Relaxed structures from a DFT study of these cases:
- MoO2Cl2 adsorbed on a full inhibitor layer of butylphosphonic acid (bound by BuPO3H2 → PC4H10O3* + H*; 3.8 per nm²) on bare C54-TiSi2(001)
- the reaction MoO2Cl2 → MoOCl2* + O* at a full inhibitor layer of butylphosphonic acid (bound by BuPO3H2 → PC4H10O3* + H*; 3.8 per nm²) on bare C54-TiSi2(001)
- MoO2Cl2 adsorbed on a full inhibitor layer of butylphosphonic acid (bound by BuPO3H2 → PC4H10O3* + H*; 3.8 per nm²), less one molecule per cell, on bare C54-TiSi2(001)
- the reaction MoO2Cl2 → MoO2Cl* + Cl* at a full inhibitor layer of butylphosphonic acid (bound by BuPO3H2 → PC4H10O3* + H*; 3.8 per nm²), less one molecule per cell, on bare C54-TiSi2(001)

They can include metastable forms and reference structures, such as a clean host or a free molecule. Learned potentials proposed many of the starting structures, and made any amorphous part.

A slab (C20Cl2H55MoO17P5Si64Ti32), relaxed in r2SCAN+rVV10 with the first 48 atoms held:
196
Lattice="12.5473 0 0 -1.763 12.492 0 0 0 27.5" pbc="T T F"
Si 4.962 0.254 6
Ti 2.242 0.781 6
Si 12.07 1.307 6
Si 9.447 1.816 6
Ti 6.727 2.342 6
Si 4.008 2.869 6
Si 1.384 3.377 6
Ti 11.212 3.904 6
Si 8.493 4.43 6
Si 5.869 4.939 6
Ti 3.15 5.465 6
Si 0.43 5.992 6
Si 10.354 6.5 6
Ti 7.634 7.027 6
Si 4.915 7.553 6
Si 2.292 8.062 6
Ti -0.428 8.588 6
Si 9.4 9.115 6
Si 6.776 9.623 6
Ti 4.057 10.15 6
Si 1.338 10.676 6
Si -1.286 11.184 6
Ti 8.542 11.711 6
Si 5.822 12.238 6
Ti 0 0 8.127
Si 9.828 0.527 8.127
Si 7.204 1.035 8.127
Ti 4.485 1.562 8.127
Si 1.765 2.088 8.127
Si 11.689 2.596 8.127
Ti 8.97 3.123 8.127
Si 6.25 3.65 8.127
Si 3.627 4.158 8.127
Ti 0.907 4.684 8.127
Si 10.735 5.211 8.127
Si 8.112 5.719 8.127
Ti 5.392 6.246 8.127
Si 2.673 6.773 8.127
Si 0.049 7.281 8.127
Ti 9.877 7.808 8.127
Si 7.158 8.334 8.127
Si 4.534 8.842 8.127
Ti 1.815 9.369 8.127
Si -0.905 9.896 8.127
Si 9.019 10.404 8.127
Ti 6.299 10.931 8.127
Si 3.58 11.457 8.127
Si 0.956 11.965 8.127
Si 8.167 2.012 10.221
Si 5.256 2.704 10.247
Ti 2.686 3.124 10.225
Si 9.867 4.244 10.224
Ti 8.069 9.379 10.216
Si 9.921 11.367 10.212
Si 3.572 0.544 10.348
Si 0.905 1.043 10.276
Ti 10.751 1.558 10.329
Si 0 3.619 10.263
Si 4.454 5.235 10.288
Si 1.838 5.674 10.318
Ti -0.873 6.253 10.269
Si 8.908 6.832 10.276
Si 6.307 7.309 10.272
Ti 3.608 7.79 10.251
Si 0.911 8.254 10.263
Si 10.814 8.851 10.262
Si 5.332 9.908 10.281
Si 2.746 10.376 10.283
Ti 0.059 10.897 10.315
Si 7.241 11.925 10.34
Ti 7.177 4.664 10.416
Ti 4.499 12.489 10.38
Si 6.699 2.217 12.05
Si 11.319 0 12.228
H 3.932 12.177 12.164
Si 10.229 3.13 12.257
Si -0.363 4.821 12.296
Si 4.068 6.465 12.348
Si 0.589 9.377 12.345
Si 2.892 1.839 12.358
Si 2.12 4.288 12.412
Ti 9.576 5.629 12.422
Si 6.657 6.2 12.379
Si 11.209 7.596 12.381
Si 8.57 8.134 12.361
Si 3.135 9.144 12.356
Si 7.763 10.576 12.429
Si -0.491 12.351 12.355
Ti 4.769 3.943 12.535
Ti 5.834 8.671 12.504
Si 5.383 11.238 12.474
Ti 2.103 11.588 12.497
Ti 0.28 2.277 12.589
Ti 1.397 6.918 12.58
Ti 10.387 10.105 12.564
Ti 8.844 0.846 12.681
Si 8.053 3.874 13.175
H 4.05 2.123 13.332
H 10.714 6.633 13.637
H 5.621 12.304 13.631
H 8.911 5.138 14.009
O 9.67 1.136 14.415
O 12.045 2.078 14.361
O 2.296 11.803 14.393
O 1.365 6.706 14.531
O 10.619 10.029 14.459
O 5.005 4.009 14.59
O 7.502 3.626 14.798
Cl 5.785 8.531 14.969
P 10.911 1.517 15.277
H 3.503 4.767 15.281
O 7.485 10.964 15.324
P 6.107 3.391 15.432
O 5.838 1.852 15.531
H 10.343 3.773 15.712
O 2.181 9.648 15.722
O 4.272 11.037 15.706
P 2.732 11.065 15.67
O 2.712 4.92 15.845
P 2.002 6.314 15.85
H 7.88 5.993 15.891
H 0.732 9.392 15.878
P 11.113 10.009 15.902
H 6.517 1.318 16.018
H 2.818 8.317 16.044
O 11.389 0.37 16.115
O -0.22 9.061 16.079
H 10.716 12.145 16.202
C 10.392 2.873 16.334
O 3.068 7.353 16.283
Mo 6.123 10.62 16.281
O -1.014 11.422 16.342
H 5.465 6.062 16.544
H 9.686 8.287 16.494
H 9.37 2.65 16.655
H 0.019 5.421 16.747
H 8.915 9.852 16.658
C 7.582 6.189 16.927
C 9.824 9.297 16.897
H 1.074 12.196 16.863
H 7.487 7.274 17.014
H 4.416 0.459 17.099
C 6.097 4.065 17.082
C 0.756 6.147 17.104
H 0.254 7.119 17.133
C 2.128 11.992 17.073
C 6.202 5.594 17.202
H -0.194 2.903 17.261
Cl 7.773 0.28 17.363
H 5.144 3.719 17.499
C 11.307 3.057 17.552
H 6.883 3.549 17.644
H 9.626 6.169 17.657
O 6.556 9.725 17.652
H 8.818 4.619 17.811
H 11.232 4.093 17.897
C 8.664 5.698 17.88
H 5.902 5.856 18.222
H 10.907 1.101 18.347
H 1.825 10.239 18.288
C 10.075 9.278 18.406
C 2.267 11.236 18.394
H 1.557 4.703 18.497
C 1.32 5.772 18.477
H 2.264 6.304 18.644
H 11.086 8.91 18.617
H 3.326 11.086 18.634
H 10.536 11.373 18.64
C 10.952 2.13 18.709
H 8.413 5.934 18.918
H 9.384 8.555 18.851
H 8.845 10.973 18.862
H 9.943 2.379 19.061
C 9.863 10.632 19.078
H 0.525 12.115 19.283
H 0.401 1.954 19.532
H -0.589 5.59 19.462
C 1.579 11.963 19.544
C 0.361 6.113 19.613
H 0.128 7.183 19.571
H 3.782 0.468 19.657
C 11.944 2.241 19.857
H 11.998 3.265 20.236
C 10.082 10.558 20.582
H 11.667 1.594 20.691
H -1.443 10.246 20.816
H 1.251 10.197 20.755
C 1.683 11.196 20.854
H 1.192 4.705 21.038
C 0.941 5.766 20.977
H 9.401 9.839 21.045
H 9.916 11.526 21.058
H 1.857 6.333 21.164
H 2.726 11.075 21.156
H 1.157 11.707 21.662
H 0.239 5.991 21.78

A slab (C20H55O15P5Si64Ti32), relaxed in r2SCAN+rVV10 with the first 48 atoms held:
191
Lattice="12.5473 0 0 -1.763 12.492 0 0 0 30" pbc="T T F"
Si 4.962 0.254 6
Ti 2.242 0.781 6
Si 12.07 1.307 6
Si 9.447 1.816 6
Ti 6.727 2.342 6
Si 4.008 2.869 6
Si 1.384 3.377 6
Ti 11.212 3.904 6
Si 8.493 4.43 6
Si 5.869 4.939 6
Ti 3.15 5.465 6
Si 0.43 5.992 6
Si 10.354 6.5 6
Ti 7.634 7.027 6
Si 4.915 7.553 6
Si 2.292 8.062 6
Ti -0.428 8.588 6
Si 9.4 9.115 6
Si 6.776 9.623 6
Ti 4.057 10.15 6
Si 1.338 10.676 6
Si -1.286 11.184 6
Ti 8.542 11.711 6
Si 5.822 12.238 6
Ti 0 0 8.127
Si 9.828 0.527 8.127
Si 7.204 1.035 8.127
Ti 4.485 1.562 8.127
Si 1.765 2.088 8.127
Si 11.689 2.596 8.127
Ti 8.97 3.123 8.127
Si 6.25 3.65 8.127
Si 3.627 4.158 8.127
Ti 0.907 4.684 8.127
Si 10.735 5.211 8.127
Si 8.112 5.719 8.127
Ti 5.392 6.246 8.127
Si 2.673 6.773 8.127
Si 0.049 7.281 8.127
Ti 9.877 7.808 8.127
Si 7.158 8.334 8.127
Si 4.534 8.842 8.127
Ti 1.815 9.369 8.127
Si -0.905 9.896 8.127
Si 9.019 10.404 8.127
Ti 6.299 10.931 8.127
Si 3.58 11.457 8.127
Si 0.956 11.965 8.127
Si 8.163 2.011 10.225
Ti 2.684 3.126 10.231
Si 9.866 4.242 10.224
Ti 3.612 7.784 10.24
Ti 8.064 9.38 10.214
Si 9.921 11.367 10.209
Si 3.571 0.549 10.349
Si 0.901 1.045 10.278
Ti 10.748 1.559 10.325
Si 5.254 2.71 10.251
Si -0.003 3.619 10.269
Si 4.439 5.242 10.295
Si 1.837 5.673 10.325
Ti -0.877 6.253 10.271
Si 8.913 6.837 10.275
Si 6.31 7.296 10.252
Si 0.907 8.253 10.268
Si 10.816 8.854 10.263
Si 5.324 9.924 10.255
Si 2.747 10.361 10.292
Ti 0.062 10.894 10.314
Si 7.247 11.925 10.35
Ti 7.178 4.665 10.426
Ti 4.497 12.488 10.39
Si 6.701 2.234 12.057
Si 11.31 0.002 12.219
H 3.94 12.145 12.157
Si 10.199 3.125 12.263
Si -0.371 4.817 12.305
Si 2.879 1.838 12.367
Si 2.102 4.281 12.427
Ti 9.584 5.637 12.41
Si 6.659 6.226 12.381
Si 4.083 6.513 12.367
Si 11.217 7.606 12.382
Si 8.55 8.143 12.378
Ti 5.832 8.665 12.362
Si 3.153 9.095 12.382
Si 0.603 9.381 12.353
Si 7.759 10.539 12.439
Si -0.494 12.348 12.352
Si 5.393 11.22 12.5
Ti 2.102 11.591 12.485
Ti 0.264 2.264 12.594
Ti 4.739 3.946 12.566
Ti 1.404 6.921 12.59
Ti 10.382 10.111 12.566
Ti 8.832 0.831 12.693
Si 8.027 3.924 13.198
H 4.021 2.12 13.357
H 10.709 6.643 13.631
H 5.613 12.264 13.662
H 8.916 5.191 13.998
O 2.375 11.853 14.335
O 12.043 1.983 14.405
O 9.643 1.069 14.466
O 5.01 4.034 14.534
O 1.426 6.803 14.549
O 10.6 10.089 14.453
O 7.477 3.707 14.775
P 10.843 1.585 15.293
H 3.694 5.008 15.252
P 6.081 3.336 15.426
H 10.168 3.83 15.437
O 5.927 1.871 15.589
P 2.253 6.659 15.812
P 2.603 11.558 15.831
O 3.02 5.304 15.91
H 8.009 5.943 15.866
P 11.103 10.137 15.9
H 6.102 0.266 15.962
O 3.312 7.79 15.955
H 2.954 8.743 15.995
O -0.155 9.261 16.029
H 0.75 9.717 16.066
H 2.39 0.261 16.247
C 10.317 3.045 16.184
H 5.547 6.136 16.19
O 2.254 10.129 16.193
O 4.114 11.808 16.166
O 11.231 0.539 16.34
H 10.346 12.392 16.293
H 9.706 8.318 16.361
O -1.182 11.546 16.362
H 3.846 1.224 16.537
H 9.332 2.83 16.609
C 3.374 0.254 16.72
H 8.932 9.851 16.729
C 7.595 6.246 16.832
H 7.538 7.34 16.809
H -0.213 3.372 16.922
C 9.858 9.28 16.861
C 6.025 4.19 17.003
C 6.17 5.718 16.985
H 0.394 5.914 17.037
C 1.184 6.645 17.229
H 0.702 7.627 17.231
C 11.302 3.499 17.271
H 5.044 3.915 17.407
H 11.161 4.573 17.426
H 6.762 3.715 17.656
H 9.52 6.27 17.834
C 8.534 5.813 17.949
H 5.754 6.104 17.922
H 8.683 4.732 17.96
C 1.472 12.461 18.213
C 10.175 9.082 18.345
H 1.345 0.954 18.425
H 11.108 8.515 18.447
H 1.053 11.459 18.354
H 11.305 1.72 18.484
C 11.116 2.788 18.608
H 2.104 5.306 18.647
C 1.89 6.375 18.558
H 2.856 6.89 18.584
H 2.727 1.996 18.721
H 2.459 12.458 18.69
H 9.389 8.453 18.775
H -1.459 10.987 18.79
C 2.333 0.988 18.899
H 10.067 2.883 18.913
H 8.146 6.105 18.93
H 9.355 10.955 19.003
C 10.267 10.369 19.16
H 0.518 3.31 19.399
H 0.025 6.454 19.627
C 12.014 3.365 19.692
C 1.044 6.842 19.738
H 0.958 7.934 19.696
H 11.775 4.415 19.879
C 2.209 0.734 20.395
H 11.901 2.827 20.635
C 10.455 10.081 20.643
H 0.059 12.221 20.584
H -1.167 9.526 20.82
H 3.181 0.811 20.887
H 1.534 1.446 20.873
H 9.631 9.48 21.036
C 1.619 6.411 21.078
H 1.659 5.321 21.151
H 2.635 6.789 21.208
H 10.503 11.002 21.228
H 1.016 6.78 21.91

A slab (C20H55O15P5Si64Ti32), relaxed in r2SCAN+rVV10 with the first 48 atoms held:
191
Lattice="12.5473 0 0 -1.763 12.492 0 0 0 30" pbc="T T F"
Si 4.962 0.254 6
Ti 2.242 0.781 6
Si 12.07 1.307 6
Si 9.447 1.816 6
Ti 6.727 2.342 6
Si 4.008 2.869 6
Si 1.384 3.377 6
Ti 11.212 3.904 6
Si 8.493 4.43 6
Si 5.869 4.939 6
Ti 3.15 5.465 6
Si 0.43 5.992 6
Si 10.354 6.5 6
Ti 7.634 7.027 6
Si 4.915 7.553 6
Si 2.292 8.062 6
Ti -0.428 8.588 6
Si 9.4 9.115 6
Si 6.776 9.623 6
Ti 4.057 10.15 6
Si 1.338 10.676 6
Si -1.286 11.184 6
Ti 8.542 11.711 6
Si 5.822 12.238 6
Ti 0 0 8.127
Si 9.828 0.527 8.127
Si 7.204 1.035 8.127
Ti 4.485 1.562 8.127
Si 1.765 2.088 8.127
Si 11.689 2.596 8.127
Ti 8.97 3.123 8.127
Si 6.25 3.65 8.127
Si 3.627 4.158 8.127
Ti 0.907 4.684 8.127
Si 10.735 5.211 8.127
Si 8.112 5.719 8.127
Ti 5.392 6.246 8.127
Si 2.673 6.773 8.127
Si 0.049 7.281 8.127
Ti 9.877 7.808 8.127
Si 7.158 8.334 8.127
Si 4.534 8.842 8.127
Ti 1.815 9.369 8.127
Si -0.905 9.896 8.127
Si 9.019 10.404 8.127
Ti 6.299 10.931 8.127
Si 3.58 11.457 8.127
Si 0.956 11.965 8.127
Si 8.148 2.05 10.239
Ti 2.691 3.138 10.242
Ti 3.612 7.782 10.221
Ti 8.083 9.36 10.212
Si 9.92 11.384 10.23
Si 3.6 0.527 10.336
Si 0.904 1.045 10.257
Ti 10.752 1.576 10.345
Si 5.272 2.709 10.271
Si -0.013 3.622 10.257
Si 9.88 4.24 10.251
Ti 7.178 4.679 10.329
Si 4.446 5.242 10.311
Si 1.84 5.691 10.302
Ti 11.663 6.254 10.277
Si 8.916 6.817 10.299
Si 6.319 7.296 10.262
Si 0.899 8.256 10.261
Si 10.81 8.86 10.269
Si 5.326 9.91 10.271
Si 2.761 10.339 10.293
Ti 0.065 10.895 10.304
Si 7.267 11.906 10.288
Ti 4.51 12.467 10.404
Si 6.732 2.298 12.088
Si 11.325 0.049 12.244
H 3.924 12.119 12.168
Si 2.957 1.799 12.331
Si -0.435 4.776 12.296
Si 0.58 9.398 12.336
Si -0.479 12.361 12.327
Si 10.095 3.05 12.423
Si 2.097 4.376 12.382
Ti 9.537 5.562 12.449
Si 6.614 6.15 12.394
Si 4.027 6.566 12.393
Si 11.158 7.6 12.374
Si 8.513 8.151 12.411
Ti 5.812 8.64 12.422
Si 3.138 9.03 12.384
Si 7.732 10.571 12.387
Ti 8.733 0.702 12.503
Ti 0.362 2.295 12.542
Si 5.363 11.18 12.534
Ti 2.115 11.568 12.484
Ti 4.783 3.983 12.609
Ti 1.358 6.943 12.562
Ti 10.381 10.121 12.562
Si 7.723 4.205 13.328
H 4.052 2.101 13.358
H 10.678 6.604 13.617
H 5.619 12.242 13.708
O 9.787 2.084 13.956
H 8.819 5.327 14.095
O 2.397 11.845 14.343
O -0.275 2.197 14.403
O 1.183 6.88 14.522
O 10.698 10.21 14.488
O 4.817 4.047 14.586
O 7.298 3.747 14.898
H 4.881 8.749 15.04
H 6.663 8.901 14.985
P 10.928 1.827 15.062
H 5.444 6.399 15.079
H 3.417 5.253 15.185
O 10.799 0.417 15.536
H 7.14 6.433 15.491
H 9.745 7.818 15.509
H 1.692 0.178 15.579
P 5.896 3.7 15.653
C 5.785 8.881 15.65
H 2.888 1.454 15.77
H 10.332 3.972 15.84
O 2.868 5.548 15.942
C 6.133 6.423 15.93
P 1.864 6.744 15.863
P 2.124 11.818 15.856
H 8.534 8.983 16.01
P 10.674 9.906 15.974
H 5.711 9.867 16.116
C 2.561 0.487 16.173
H 2.308 8.946 16.217
H 9.785 11.914 16.248
C 10.589 3.031 16.344
O 2.678 8.003 16.263
C 9.518 8.577 16.268
O 1.761 10.429 16.347
O 5.696 2.412 16.362
H 0.345 9.925 16.424
H 5.401 0.785 16.456
O -0.519 9.374 16.512
O 3.398 12.315 16.61
H 8.58 2.332 16.72
C 5.943 5.14 16.742
H 0.13 5.456 16.727
C 5.892 7.739 16.659
O 10.314 11.183 16.77
H 11.524 3.198 16.889
C 0.663 6.335 17.106
H -0.049 7.164 17.128
H 4.962 7.682 17.23
H 0.198 1.255 17.255
C 9.476 2.588 17.293
H 4.991 5.157 17.281
H 6.695 7.935 17.377
H 1.333 2.575 17.491
H 6.734 4.994 17.481
H 8.81 7.105 17.636
C 2.194 0.611 17.652
C 9.5 7.956 17.664
H 9.787 1.673 17.807
H 8.846 4.578 17.776
C 1.043 1.585 17.866
H 10.484 7.535 17.894
H 0.143 12.121 18.041
H 3.071 0.935 18.221
C 9.132 3.665 18.313
H 2.025 5.3 18.426
C 1.248 6.068 18.493
H 8.152 9.412 18.497
H 7.125 2.942 18.694
C 9.08 8.903 18.782
H 10.028 3.927 18.888
H 1.732 6.975 18.868
H 9.828 9.691 18.9
H -0.301 4.707 19.069
C 0.611 1.671 19.322
C 8.018 3.229 19.255
H -0.227 2.36 19.456
C 0.172 5.609 19.471
H -0.616 6.368 19.526
H 0.294 0.692 19.687
H 8.328 2.362 19.842
H 1.43 2.015 19.96
H 7.746 4.024 19.953
H 8.107 7.4 20.004
C 8.884 8.163 20.098
H 9.804 7.659 20.405
H 1.509 4.57 20.821
C 0.723 5.327 20.86
H 8.591 8.841 20.9
H 1.151 6.229 21.303
H -0.056 4.962 21.531
